First-principles data

hexagonal Mg$_{3}$BN$_{3}$ (magnesium boronitride) (space group P6$_{3}$/m), neutral boron-on-nitrogen antisite defect, 28 atoms per supercell, pure elements as reference | DFT (PBEsol) | formation energy: 5.7 eV
rhombohedral SrTiO$_{3}$ (strontium titanium trioxide) (space group R-3c), neutral vacancy on the oxygen sublattice, 40 atoms per supercell, pure elements as reference | DFT (r2SCAN) | formation energy: 5.8 eV
trigonal GaAl$_{3}$N$_{3}$As (space group P3m1), neutral vacancy on the nitrogen sublattice (next to 1 Al and 3 Ga), 32 atoms per supercell, pure elements as reference | r2SCAN+SOC | formation energy: 3.7 eV
Ta2NbMoCo8 (space group P3m1), neutral Ta vacancy (next to 12 Co, 1 Mo and 3 Nb), 36-atom cell, from the pure elements | DFT (r2SCAN) (remark: doubtful: it includes the strain energy of another functional's geometry) | formation energy: 2.1 eV
tetragonal AgAlGeS$_{4}$ (space group I-4), neutral vacancy on the germanium sublattice, 35 atoms per supercell, pure elements as reference | hybrid DFT (HSE06) (remark: doubtful: it includes the strain energy of another functional's geometry) | formation energy: 3.3 eV
Li2AgMnCl6 (space group P1), neutral Ag-on-Li antisite (site 2 of 2), 30-atom cell, from the pure elements | hybrid DFT (HSE06) (remark: doubtful: it includes the strain energy of another functional's geometry) | formation energy: 2.8 eV
tetragonal Sr$_{3}$PbTe$_{4}$ (space group P4/mmm), neutral vacancy on the lead sublattice, 32 atoms per supercell, pure elements as reference | DFT (r2SCAN) | formation energy: 2.8 eV
trigonal SrPb$_{2}$Te$_{3}$ (space group P-3m1), neutral vacancy on the tellurium sublattice (next to 6 Pb), 24 atoms per supercell, pure elements as reference | DFT-LDA (remark: doubtful: it includes the strain energy of another functional's geometry) | formation energy: 2.6 eV